Within DFT-PBEsol, CuRu3 in No. 221 is found to have an energy of mixing from Cu and Ru in the Fm-3m structure of 303.1 meV/atom, a Poisson's ratio (Hill average) of 0.321, a longitudinal speed of sound in a polycrystal of 6.118 km/s, a transverse speed of sound in a polycrystal of 3.143 km/s and an elastic Debye temperature of 445.3 K.